First-principles data

Calculations on PbCaF4 [P4/mmm] with DFT (LDA) yield an energy of mixing from CaF2 and PbF2 in the Fm-3m structure of 20.59 meV/atom.